compound & symmetry & functional & result \\
\hline
KBiSSe & R3m & PET-MAD-S 1.6 (machine-learned potential) & cell volume per atom 29.0 Å³/atom \\
Zr-Zn-Ga compound ZrZnGa & C2/m & DFT (PBEsol) & isotropic aggregate V$_P$ 5.468 km/s; v$_t$ (polycrystal) 3.179 km/s; Debye temperature (elastic) 411.1 K \\
Sc$_3$AsS$_2$ & P-3m1 & PET-OMat-S (machine-learned potential) & B$_0$ 94 GPa \\
AgBS2 & I-42d & PET-OMat-S+D3(BJ) (machine-learned potential) & elastic tensor component C$_{11}$ 143.8 GPa; elastic tensor component C$_{12}$ 93.02 GPa; elastic tensor component C$_{13}$ 83.63 GPa; elastic tensor component C$_{33}$ 110.4 GPa; elastic tensor component C$_{44}$ -277.3 GPa; Γ-point frequency of the computational cell's topmost phonon branch 651.2 cm⁻¹ \\